DFT results

- CsLiTiF6 (P312, No. 149): PBEsol enthalpy of formation -3.28 eV/atom
- FePd3Al4 (P4/mmm): HSE06 enthalpy of formation -0.75 eV/atom
- Sb5AlN3P3 (P3m1): LAK (remark: doubtful: it includes the strain energy of another functional's geometry) enthalpy of formation 0.23 eV/atom
- TiV2Mo (F-43m, No. 216): RPA@r2SCAN enthalpy of formation 0.01 eV/atom